Computed values

We ran r²SCAN on O interstitial at the asymmetric Σ23 (5 $\bar{1}$4 3)/($\bar{5}$ $\bar{1}$3 6) grain boundary in bcc Mo (40.5° misorientation) (rank 45 among 86 sites, lowest MLIP energy first, solute density 0.66 nm⁻²) (remark: not checked against measurements) and found that its segregation energy from its most stable site in bulk Mo (negative if bound) is -1.67 eV.